Simulation summary

## a single Mo adatom on two layers of pseudomorphic Nb on Ta(110)
RPBE results
remark: the same calculation in r2SCAN+rVV10 missed its lab check on metal adatoms; the added element's arrangement is assumed
E_ads (vs. isolated atom, negative = bound): -4.196 eV

## single adatom of Co on Cu(111) with one quarter of its top-layer sites taken by In
r²SCAN+rVV10 results
remark: this method missed its lab check on metal adatoms; the added element's arrangement is assumed
E_ads (vs. isolated atom, negative = bound): -3.417 eV

## single Mo adatom on 1 ML pseudomorphic Re/Ru(0001)
RPBE results
remark: the same calculation in r2SCAN+rVV10 missed its lab check on metal adatoms; the added element's arrangement is assumed
E_ads (vs. isolated atom, negative = bound): -4.968 eV

## isolated Mo adatom on W(110) under 1.5% biaxial tensile strain
RPBE results
remark: the same calculation in r2SCAN+rVV10 missed its lab check on metal adatoms
E_ads (vs. isolated atom, negative = bound): -5.214 eV

## a single Ir adatom on Ir(111) with Ta in a quarter of its top layer
RPBE results
remark: the same calculation in r2SCAN+rVV10 missed its lab check on metal adatoms; the added element's arrangement is assumed
E_ads (vs. isolated atom, negative = bound): -5.356 eV

## V monomer on monolayer MoS2
HSE06+D3(BJ)//r²SCAN+rVV10 results
remark: the same calculation in r2SCAN+rVV10 missed its lab check on metal adatoms
E_ads (vs. isolated atom, negative = bound): -2.173 eV

## isolated Mo adatom on Rh(100)
r²SCAN+rVV10 results
remark: this method missed its lab check on metal adatoms; the program warned about an electronic state
E_ads (vs. isolated atom, negative = bound): -5.425 eV

## isolated Au adatom on Mo(110)
r²SCAN+rVV10 results
remark: this method missed its lab check on metal adatoms
E_ads (vs. isolated atom, negative = bound): -4.145 eV

## isolated Bi adatom on Ag(111)
GGA-PBEsol results
remark: the same calculation in r2SCAN+rVV10 missed its lab check on metal adatoms
E_ads (vs. isolated atom, negative = bound): -2.800 eV

## O/TiN(111) (Ti-terminated, clean), single adatom
rev-vdW-DF2 results
remark: not checked against measurements; the program warned about an electronic state
E_ads (vs. isolated atom, negative = bound): -8.754 eV

## isolated Co adatom on Pt(111)
r²SCAN+rVV10 results
remark: this method missed its lab check on metal adatoms; the program warned about an electronic state
E_ads (vs. isolated atom, negative = bound): -4.154 eV

## a single Ru adatom on Co(0001) with Al in a quarter of its top layer
r²SCAN+rVV10 results
remark: this method missed its lab check on metal adatoms; the added element's arrangement is assumed
E_ads (vs. isolated atom, negative = bound): -4.995 eV